DFT results

crystal; symmetry; theory; result
Ce6Si4S17; P-1, no. 2; r²SCAN+D4; magnetization M 0.1 μB per atom
PdH; Fm-3m, no. 225; r²SCAN; formation energy from the elements -0.1 eV per atom